Compound & Symmetry & Case & Functional & Remark & Result \\
\hline
tetragonal Sb1 Sc1 Se1 & P4/nmm, #129 & uniaxially strained by +1.5% along [001] & HSE06 & without LO-TO splitting & highest-frequency Γ mode without LO–TO splitting 251 1/cm \\
tetragonal Bi3 O2 S3 & I4/mmm, #139 & uniaxially strained by +3% along [100] & HSE06+D3(BJ) & - & calculated smallest direct gap 0.516 eV; elastic strain energy 5.855 meV per atom; uniaxial stress (+ tensile, − compressive) 3.164 GPa \\
rhombohedral intermetallic Sc$_2$LaAl$_9$ & R-3m, #166 & - & r²SCAN & - & room-temperature resistivity 30.8 μΩ-cm \\
orthorhombic ordered Mg$_{0.4}$Cd$_{0.6}$S$_{0.8}$Se$_{0.2}$ & Imm2, #44 & - & PET-MAD-S 1.6 (machine-learned potential) & without LO-TO splitting & highest-frequency Γ mode without LO–TO splitting 371 1/cm \\
cubic scandium aluminum tin carbide Sc$_6$AlSnC$_2$ & Fm-3m, #225 & - & HSE06 & doubtful: it includes the strain energy of another functional's geometry & formation energy -0.84 eV atom⁻¹ \\
rhombohedral intermetallic Hf$_3$W$_2$ & R-3m, #166 & - & HSE06 & - & cell volume per atom 19.5 Å³ per atom \\
rhombohedral ordered ZnS$_{0.5}$Te$_{0.5}$ & R3m, #160 & +3.6% shear deformation between [0001] and [1-100] & r²SCAN & - & frequency of the lowest Γ-point optical mode (negative values denote imaginary frequencies) 36.26 1/cm \\
Bi2STeCl2 & P3m1 & +1% uniaxial strain along [0001] & DSH & - & calculated E$_{gap}$ 1.87 eV \\